{"formula": "aqueous cleavage of the Si-H bond of Si(SiH3)(PH2)(OH)-H (a cluster model of silicon with phosphorus) by OH⁻", "case": "3 additional explicit water molecules, 1 M etchant, associative mechanism", "xc": "r2SCAN-D4/SMD//B3LYP-D4", "remark": "this method missed its lab check", "Gibbs free energy of association of the separated reactants into the reactant complex at 25 °C [kJ mol⁻¹]": -22.0, "first transition-state free energy with respect to infinitely separated reactants (silicon–oxygen bond formation and hydrogen transfer, 25 °C) [kJ mol⁻¹]": 33.2, "Gibbs free energy of the first intermediate (adduct) relative to the separated reactants at 25 °C [kJ mol⁻¹]": 1.4, "G(TS2) − G(separated reactants) for the Si–H bond-breaking step at 25 °C [kJ mol⁻¹]": 29.2, "ΔG(IM2) relative to isolated reactants (bond cleaved, new group on central atom, T = 25 °C) [kJ mol⁻¹]": 7.1, "Gibbs free energy of TS3 (H transfer) relative to the separated reactants at 25 °C [kJ mol⁻¹]": 2.7}
{"formula": "reaction of HF2⁻(aq) with the low-k SiOCH model cluster Si(OSiH3)3-CH3 that cleaves the Si–C bond", "case": "3 additional explicit water molecules, 1 M etchant, associative mechanism", "xc": "DLPNO-CCSD(T)/CBS//B3LYP-D4 plus ωB97M-V/SMD solvation", "remark": "this method missed its lab check", "Gibbs free energy of association of the separated reactants into the reactant complex at 25 °C [kJ mol⁻¹]": 37.2, "Gibbs free energy of the first transition state (Si-F bond formation) relative to the separated reactants at 25 °C [kJ mol⁻¹]": 68.6, "ΔG(INT) vs. separated reactants (adduct, 25 °C) [kJ mol⁻¹]": 55.3, "ΔG‡(TS2) with respect to the separated reactants for Si–C scission with H transfer at 25 °C [kJ mol⁻¹]": 168.8, "Gibbs free energy change from the separated reactants to the product complex at 25 °C [kJ mol⁻¹]": -89.6}
{"formula": "H3O⁺-promoted hydrolysis of the Si–N bond of the Si3N4 model cluster Si(NH2)3-NHSiH3 in water", "case": "3 additional explicit water molecules, 1 M etchant, associative mechanism", "xc": "PBE0-D3(BJ)/SMD//B3LYP-D4", "remark": "this method missed its lab check", "Gibbs free energy of association of the separated reactants into the reactant complex at 25 °C [kJ mol⁻¹]": -31.7, "Gibbs free energy of the first transition state (Si-O bond formation) relative to the separated reactants at 25 °C [kJ mol⁻¹]": -4.2, "Gibbs free energy of the first intermediate (adduct) relative to the separated reactants at 25 °C [kJ mol⁻¹]": -22.8, "ΔG(separated reactants → TS2) at 25 °C with 3 H transfers in TS2 [kJ mol⁻¹]": -10.8, "G(INT2, adduct) − G(separated reactants) at 25 °C [kJ mol⁻¹]": -77.3, "free energy of the Si–O bond-forming transition state TS3 relative to the isolated reactants at 25 °C [kJ mol⁻¹]": -19.9}
{"formula": "NH3-assisted aqueous-phase reaction Ge(GeH3)(OH)2-GeH3 + H2O (Ge–Ge cleavage, Ge cluster model)", "case": "3 additional explicit water molecules, 1 M etchant, associative mechanism", "xc": "r2SCAN-D4/SMD//B3LYP-D4", "remark": "this method missed its lab check", "Gibbs free energy of association of the separated reactants into the reactant complex at 25 °C [kJ mol⁻¹]": 10.9, "Gibbs free energy of the first intermediate (adduct) relative to the separated reactants at 25 °C [kJ mol⁻¹]": 44.6, "relative Gibbs energy of TS2 (Ge-Ge cleavage, 25 °C, separated reactants = 0) [kJ mol⁻¹]": 85.0, "ΔG(IM2) relative to isolated reactants (bond cleaved, new group on central atom, T = 25 °C) [kJ mol⁻¹]": 73.3, "Gibbs free energy of TS3 (H transfer) relative to the separated reactants at 25 °C [kJ mol⁻¹]": 81.2, "Gibbs free energy change from the separated reactants to the product complex at 25 °C [kJ mol⁻¹]": 5.7}
{"formula": "Ge wet-etch step modeled by Ge-Ge cleavage of the GeH2(GeH3)-GeH3 cluster with NH3 in water", "case": "direct mechanism with no adduct intermediate, 3 additional explicit waters, etchant concentration 1 mol/L", "xc": "r2SCAN-D4/SMD//B3LYP-D4", "remark": "this method missed its lab check", "Gibbs free energy of association of the separated reactants into the reactant complex at 25 °C [kJ mol⁻¹]": 27.5, "Gibbs energy of the first intermediate relative to the separated reactants (with the bond broken and a new group on the center, 25 °C) [kJ/mol]": 138.6, "ΔG(IM2) relative to isolated reactants (bond cleaved, new group on central atom, T = 25 °C) [kJ mol⁻¹]": 139.1, "Gibbs free energy of TS3 (H transfer) relative to the separated reactants at 25 °C [kJ mol⁻¹]": 144.2, "Gibbs free energy change from the separated reactants to the product complex at 25 °C [kJ mol⁻¹]": 61.6}
{"formula": "the aqueous cleavage of the Ge-O bond of Ge(OH)3-OGe(OH)3 (a cluster model of GeO2) by H3PO4", "case": "3 further explicit waters, etchant at 1 mol/L, associative path", "xc": "ωB97M-V/C-PCM//B3LYP-D4", "remark": "this method missed its lab check", "Gibbs free energy of association of the separated reactants into the reactant complex at 25 °C [kJ mol⁻¹]": 11.3, "Gibbs free energy of the first transition state (Ge-O bond formation) relative to the separated reactants at 25 °C [kJ mol⁻¹]": 10.5, "ΔG(INT) vs. separated reactants (adduct, 25 °C) [kJ mol⁻¹]": 8.1, "relative Gibbs energy of TS2 (Ge-O cleavage and H transfer, 25 °C, separated reactants = 0) [kJ mol⁻¹]": 40.3, "Gibbs free energy change from the separated reactants to the product complex at 25 °C [kJ mol⁻¹]": 31.1}
{"formula": "the aqueous cleavage of the Si-Cl bond of Si(OSiH3)3-Cl (a cluster model of SiO2 with leftover Cl) by water", "case": "3 further explicit waters, in pure water, direct path with no adduct", "xc": "ωB97M-V/SMD//B3LYP-D4", "remark": "this method missed its lab check", "Gibbs free energy of association of the separated reactants into the reactant complex at 25 °C [kJ mol⁻¹]": 25.8, "free-energy barrier from the separated reactants at 25 °C for forming Si–O and breaking Si–Cl with 2 H transfers [kJ mol⁻¹]": 46.3, "Gibbs free energy change from the separated reactants to the product complex at 25 °C [kJ mol⁻¹]": -10.7}
{"formula": "aqueous cleavage of the Si-O bond of Si(CH2NH2)(OH)2-OSiH3 (a cluster model of a low-k film or a silane's monolayer) by HF with H3O⁺", "case": "associative mechanism, 3 additional explicit waters, preformed etchant complex at 1 mol/L", "xc": "ωB97M-V/SMD//B3LYP-D4", "remark": "this method missed its lab check", "Gibbs free energy of association of the separated reactants into the reactant complex at 25 °C [kJ mol⁻¹]": -66.6, "Gibbs free energy of the first transition state (Si-F bond formation) relative to the separated reactants at 25 °C [kJ mol⁻¹]": -44.3, "Gibbs free energy of the first intermediate (adduct) relative to the separated reactants at 25 °C [kJ mol⁻¹]": -62.2, "G(INT2, adduct) − G(separated reactants) at 25 °C [kJ mol⁻¹]": -58.7, "free energy of the third transition state (Si-O bond breaking) with respect to the isolated reactants at 25 °C [kJ mol⁻¹]": -58.6, "Gibbs free energy change from the separated reactants to the product complex at 25 °C [kJ mol⁻¹]": -80.5}
{"formula": "Hf–N bond scission by HF(aq) in the Hf(OH)3-NH2 cluster model of an oxidized Hf nitride surface", "case": "plus 3 explicit H2O, etchant conc. 1 M, route beginning with attachment of the incoming group to the metal", "xc": "r2SCAN-D4/SMD//B3LYP-D4", "remark": "this method missed its lab check; includes the metal's uptake of water; the metal may hold too few waters", "Gibbs free energy of association of the separated reactants into the reactant complex at 25 °C [kJ mol⁻¹]": -132.0, "Gibbs free energy of the first transition state (Hf-F bond formation) relative to the separated reactants at 25 °C [kJ mol⁻¹]": -92.6, "Gibbs free energy of the intermediate (bond intact, new non-water ligand on the metal) relative to the separated reactants at 25 °C [kJ mol⁻¹]": -167.2, "G(TS2) − G(separated reactants) for the Hf–N bond-breaking step at 25 °C [kJ mol⁻¹]": -112.6, "Gibbs free energy change from the separated reactants to the product complex at 25 °C [kJ mol⁻¹]": -163.4}
{"formula": "rupture of the Si–N bond of Si(OH)3-NHSiH3 (a molecular model of silicon nitride) by the OH⁻ anion together with the N(CH3)4⁺ cation in water", "case": "associative mechanism, 3 additional explicit waters, preformed etchant complex at 1 mol/L", "xc": "LC-ωPBE-D3(BJ)/SMD//B3LYP-D4", "remark": "this method missed its lab check", "Gibbs free energy of association of the separated reactants into the reactant complex at 25 °C [kJ mol⁻¹]": -16.6, "Gibbs free energy of the first transition state (Si-O bond formation) relative to the separated reactants at 25 °C [kJ mol⁻¹]": 35.1, "Gibbs free energy of the first intermediate (adduct) relative to the separated reactants at 25 °C [kJ mol⁻¹]": 2.5, "G_rel of the 2nd TS (H transfer, 25 °C, reference: reactants at infinite separation) [kJ mol⁻¹]": 41.7, "G(INT2, adduct) − G(separated reactants) at 25 °C [kJ mol⁻¹]": 30.7, "Gibbs free energy change from the separated reactants to the product complex at 25 °C [kJ mol⁻¹]": -37.1}
{"formula": "combined attack of HF and H3O⁺ on a SiF3-OSiH3 cluster representing SiO2 with Si–O bond rupture in aqueous medium", "case": "associative mechanism, 3 additional explicit waters, preformed etchant complex at 1 mol/L", "xc": "ωB97M-V/C-PCM//B3LYP-D4", "remark": "this method missed its lab check", "Gibbs free energy of association of the separated reactants into the reactant complex at 25 °C [kJ mol⁻¹]": 37.3, "first transition-state free energy with respect to infinitely separated reactants (silicon–fluorine bond formation and hydrogen transfer, 25 °C) [kJ mol⁻¹]": 52.2, "Gibbs free energy of the first intermediate (adduct) relative to the separated reactants at 25 °C [kJ mol⁻¹]": 43.7, "G_rel of the 2nd TS (H transfer, 25 °C, reference: reactants at infinite separation) [kJ mol⁻¹]": 54.1, "G(INT2, adduct) − G(separated reactants) at 25 °C [kJ mol⁻¹]": 40.2, "free energy of the third transition state (Si-O bond breaking) with respect to the isolated reactants at 25 °C [kJ mol⁻¹]": 49.6}
{"formula": "aqueous cleavage of the Si-N bond of Si(NH2)3-N(SiH3)2 (a cluster model of silicon nitride) by acetic acid", "case": "3 additional explicit water molecules, 1 M etchant, associative mechanism", "xc": "r2SCAN-D4/SMD//B3LYP-D4", "remark": "this method missed its lab check", "Gibbs free energy of association of the separated reactants into the reactant complex at 25 °C [kJ mol⁻¹]": -2.3, "Gibbs free energy of the first transition state (Si-O bond formation) relative to the separated reactants at 25 °C [kJ mol⁻¹]": 42.2, "Gibbs free energy of the first intermediate (adduct) relative to the separated reactants at 25 °C [kJ mol⁻¹]": 0.6, "ΔG(separated reactants → TS2) at 25 °C with 3 H transfers in TS2 [kJ mol⁻¹]": 31.1, "G(INT2, adduct) − G(separated reactants) at 25 °C [kJ mol⁻¹]": -53.7, "free energy of the Si–O bond-forming transition state TS3 relative to the isolated reactants at 25 °C [kJ mol⁻¹]": -2.4}
{"formula": "combined attack of H3PO4 and H3O⁺ on a SiF3-OSi(OH)3 cluster representing SiO2 with Si–O bond rupture in aqueous medium", "case": "associative mechanism, 3 additional explicit waters, preformed etchant complex at 1 mol/L", "xc": "LC-ωPBE-D3(BJ)/SMD//B3LYP-D4", "remark": "this method missed its lab check", "Gibbs free energy of association of the separated reactants into the reactant complex at 25 °C [kJ mol⁻¹]": 21.8, "Gibbs free energy of the first intermediate (adduct) relative to the separated reactants at 25 °C [kJ mol⁻¹]": 16.8, "G(INT2, adduct) − G(separated reactants) at 25 °C [kJ mol⁻¹]": 39.2, "relative Gibbs energy of intermediate 3 (adduct, 25 °C, separated reactants = 0) [kJ mol⁻¹]": 40.1, "G(TS4) − G(separated reactants) for Si-O cleavage at 25 °C [kJ mol⁻¹]": 49.2, "Gibbs free energy change from the separated reactants to the product complex at 25 °C [kJ mol⁻¹]": 22.3}
{"formula": "the aqueous cleavage of the Si-N bond of Si(NH2)F2-NHSiH3 (a cluster model of silicon nitride) by HF", "case": "3 further explicit waters, etchant at 1 mol/L, associative path", "xc": "DLPNO-CCSD(T)/CBS//B3LYP-D4 plus ωB97M-V/SMD solvation", "remark": "this method missed its lab check", "Gibbs free energy of association of the separated reactants into the reactant complex at 25 °C [kJ mol⁻¹]": 30.0, "free energy of activation from the separated reactants to the first transition state at 25 °C (Si–F bond formation with 4 hydrogen transfers) [kJ mol⁻¹]": 47.7, "Gibbs free energy of the first intermediate (adduct) relative to the separated reactants at 25 °C [kJ mol⁻¹]": -47.0, "free energy of the second transition state (formation of the Si–O bond) relative to the isolated reactants at 25 °C [kJ mol⁻¹]": -17.7, "G(INT2, adduct) − G(separated reactants) at 25 °C [kJ mol⁻¹]": -28.0, "Gibbs energy ΔG of transition state 3 (involving 3 hydrogen transfers) at 25 °C referenced to the reactants at infinite separation [kJ mol⁻¹]": -0.1}
{"formula": "Si-Si bond breaking by H2O with the aid of F⁻(aq) for silicon modeled as a Si(OH)3-SiH3 cluster", "case": "3 additional explicit water molecules, 1 M etchant, associative mechanism", "xc": "LC-ωPBE-D3(BJ)/SMD//B3LYP-D4", "remark": "this method missed its lab check", "Gibbs free energy of association of the separated reactants into the reactant complex at 25 °C [kJ mol⁻¹]": 11.3, "Gibbs free energy of the first transition state (Si-O bond formation) relative to the separated reactants at 25 °C [kJ mol⁻¹]": 63.7, "Gibbs free energy of the first intermediate (adduct) relative to the separated reactants at 25 °C [kJ mol⁻¹]": 61.6, "relative Gibbs free energy of transition state 2 at 25 °C (Si–Si bond cleavage and H transfer, separated reactants taken as zero) [kJ mol⁻¹]": 89.8, "ΔG(IM2) relative to isolated reactants (bond cleaved, new group on central atom, T = 25 °C) [kJ mol⁻¹]": 58.2, "Gibbs energy ΔG of transition state 3 (involving 3 hydrogen transfers) at 25 °C referenced to the reactants at infinite separation [kJ mol⁻¹]": 54.1}
{"formula": "aqueous cleavage of the Si-O bond of SiF2-O in the ring SiF2O(SiH2O)4 (a cluster model of SiO2) by OH⁻", "case": "3 additional explicit water molecules, 1 M etchant, associative mechanism", "xc": "ωB97M-V/SMD//B3LYP-D4", "remark": "this method missed its lab check", "Gibbs free energy of association of the separated reactants into the reactant complex at 25 °C [kJ mol⁻¹]": 34.1, "ΔG(INT) vs. separated reactants (adduct, 25 °C) [kJ mol⁻¹]": -65.5, "G(TS2) − G(separated reactants) for the Si–O bond-breaking step at 25 °C [kJ mol⁻¹]": 0.9, "Gibbs free energy change from the separated reactants to the product complex at 25 °C [kJ mol⁻¹]": -51.1}